{"compound": "vanadium molybdenum carbide (V4MoC4)", "space_group": "P21/c", "method": "DFT (r2SCAN)", "magnetization M [Bohr magnetons per atom]": 0.00}
{"compound": "magnesium nickel gallium oxide (Mg4Ni3Ga2O10)", "space_group": "C2", "method": "hybrid DFT (HSE06)", "theoretical smallest direct band-gap energy E_g,dir [eV]": 4.65, "ρ_calc [g/cm^3]": 5.24}
{"compound": "PbSb2O6-type strontium metaantimonate", "space_group": "P-31m", "method": "DFT (r2SCAN)", "formation energy per atom [eV/atom]": -2.08}
{"compound": "magnesium titanium vanadium oxide (Mg15TiV4O20)", "space_group": "P-1", "method": "r2SCAN+U", "B_0 [GPa]": 170}
{"compound": "bismuth indium fluoride (BiInF8)", "space_group": "C2/m", "method": "r2SCAN with spin-orbit coupling", "VBM spin splitting (r2SCAN) [meV]": 0.000, "linear spin-splitting coefficient at the valence band maximum (r2SCAN) [eV Å]": 0.00, "Rashba contribution to the spin texture at the valence band edge (r2SCAN) [%]": 0.00, "conduction-band-edge spin splitting calculated with r²SCAN [meV]": 0.000, "linear spin-splitting coefficient at the conduction band minimum (r2SCAN) [eV Å]": 0.00}
{"compound": "intermetallic Rh3In3Sn", "space_group": "P21/m", "method": "DFT (r2SCAN)", "magnetization M [Bohr magnetons per atom]": 0.00}
{"compound": "titanium tin carbide (Ti9Sn4C6)", "space_group": "P-3m1", "method": "DFT (r2SCAN)", "magnetization M [Bohr magnetons per atom]": 0.00}
{"compound": "copper(II) selenide (CuSe)", "space_group": "P-3m1", "method": "DFT (r2SCAN)", "ρ_calc [g/cm^3]": 6.02, "energy relative to competing phases [meV atom⁻¹]": -21, "cohesive energy [eV/atom]": 3.42, "electronic density of states at the Fermi level N(E_F) [per eV per atom]": 0.52, "lab value": "CuSe (P63/mmc): cohesive energy = 603 kJ/mol, or 3.12 eV per atom (heats of formation); CuSe (klockmannite, P63/mmc): density = 5.99 g/cm³ (natural mineral)"}
{"compound": "lanthanum titanium niobium nitride (LaTi3NbN5)", "space_group": "Cmc21", "method": "DFT (r2SCAN)", "ρ_calc [g/cm^3]": 5.90, "energy relative to competing phases [meV atom⁻¹]": 214, "cohesive energy [eV/atom]": 6.37, "electronic density of states at the Fermi level N(E_F) [per eV per atom]": 0.27}
{"compound": "LiBiSI2", "space_group": "P3m1", "method": "r2SCAN+D4", "formation energy per atom [eV/atom]": -0.80}
{"compound": "Hf23In12", "space_group": "P-62m", "system": "no spin", "method": "DFT (r2SCAN)", "average volume per atom [Å³/atom]": 22.0}
{"compound": "KNi2GaO6", "space_group": "P-31m", "method": "r2SCAN+U", "ρ_calc [g/cm^3]": 4.01, "energy relative to competing phases [meV atom⁻¹]": 38}
{"compound": "lead cadmium vanadium oxide (PbCdV2O8)", "space_group": "C2/m", "method": "r2SCAN+U", "average volume per atom [Å³/atom]": 14.4}
{"compound": "half-Heusler HfRhAs", "method": "DFT (r2SCAN)", "average volume per atom [Å³/atom]": 18.4}
{"compound": "cesium magnesium arsenide (CsMgAs)", "space_group": "P4/nmm", "method": "optB86b-vdW", "magnetization M [Bohr magnetons per atom]": 0.00}
{"compound": "Nb7Mo4ReO32", "space_group": "P1", "system": "(001) surface", "method": "DFT (r2SCAN)", "remark": "may be polar", "surface energy [J m-2]": 0.86}
{"compound": "PbGe4O10", "space_group": "Pnnm", "system": "(102) facet", "method": "r2SCAN+rVV10", "remark": "about 0.4 eV less on a face of like energy", "VBM depth below vacuum (semi-local functional) [eV]": 8.15, "EA (semi-local DFT) [eV]": 6.86}
{"compound": "ZnGaIO6", "space_group": "P42nm", "method": "r2SCAN+rVV10", "B_0 [GPa]": 191}
{"compound": "vanadium oxide (V5O12)", "space_group": "P-1", "method": "r2SCAN+U", "ρ_calc [g/cm^3]": 2.89, "energy relative to competing phases [meV atom⁻¹]": 27}
{"compound": "Ag4Hg4V3O12(AsO4)", "space_group": "P2", "method": "DFT (r2SCAN)", "magnetization M [Bohr magnetons per atom]": 0.00}
{"compound": "zinc diselenite (ZnSe2O5)", "space_group": "Pbcn", "method": "r2SCAN+rVV10", "average volume per atom [Å³/atom]": 13.2}
{"compound": "Cs2Cd3TeS3", "space_group": "Pna21", "method": "hybrid DFT (HSE06)", "theoretical bandgap [eV]": 2.84}
{"compound": "platinum telluride (Pt7Te13)", "space_group": "P3", "method": "r2SCAN+rVV10", "formation energy per atom [eV/atom]": -0.35}
{"compound": "intermetallic MnCo4Al5", "space_group": "P4/m", "system": "(120) facet", "method": "DFT (r2SCAN)", "surface energy [J m-2]": 2.11}